Q: What does r²SCAN+rVV10 give for C₄H₉Cl₂N₃Pt (C2/c, #15)?
A: The per-atom electron population of the occupied H(1s) states is 0.6, the band center ε_1s − E_VBM of occupied H states is -6.32 eV, the per-atom electron population of the occupied Cl(3p) states is 5.5 and the band center ε_3p − E_VBM of occupied Cl states is -2.40 eV.

Task: estimate the HSE06 hybrid DFT result for NaFe(PO₄)F (Pbcn, #60).
Answer: max abs(m) in Fe atomic spheres 4.02 μ_B, max abs(m) in F atomic spheres 0.13 μ_B and max abs(m) in O atomic spheres 0.12 μ_B